Calculated properties

In$_2$TeS (space group Ima2, #46), +2.4% biaxial strain in the (001) plane | r2SCAN+rVV10 | theoretical minimum vertical band gap: 0.343 eV
TaNbAs$_2$ (space group Imm2, #44), -2.4% biaxial strain in the (001) plane | PBEsol | lowest zone-center optical phonon frequency (negative if imaginary): 135.8 cm^-1
NbCo$_2$Ir (space group Fm-3m, #225) | r2SCAN | volume per atom: 14 Å³ per atom
CuAg$_3$Cd$_2$Ge$_2$S$_2$Te$_6$ (space group P1, #1), at 8 GPa | HSE06 | volume per atom: 24 Å³ per atom
LaOs$_2$In$_2$B (space group P4/mmm, #123) | LDA (remark: doubtful: it includes the strain energy of another functional's geometry) | formation energy per atom: -0.2 eV/atom
C$_6$H$_4$N$_2$O (space group P2$_1$/c, #14), at 0.5 GPa | B1WC | theoretical minimum vertical band gap: 3.611 eV
MgMnCo$_2$ (space group R-3m, #166), on the lattice of MgMnRh2 | PBEsol (remark: doubtful) | net magnetization: 0.0 μ_B/atom
Y$_2$ScGaN$_4$ (space group Fmmm, #69) | LDA (remark: doubtful: it includes the strain energy of another functional's geometry) | formation energy per atom: -1.8 eV/atom
V$_3$B$_2$ (space group P4/mbm, #127), +0.8% biaxial strain in the (001) plane | PBEsol (remark: doubtful: two programs disagree under PBEsol) | spectral reflectance at 589 nm: 48.86 % | k at 589 nm: 2.658 | k at 193 nm: 2.312
ScPt2Hg (space group P4/mmm) | PET-OMAD-S (machine-learned potential) | volume per atom: 17 Å³ per atom
C$_7$H$_9$N (space group Fdd2, #43) | HSE06+D3(BJ) | theoretical energy band gap: 5.3 eV
TiNb$_7$ (space group P4/mmm, #123) | SevenNet-l3i5 (machine-learned potential) (remark: without LO-TO splitting) | top zone-centre optical mode: 201 cm^-1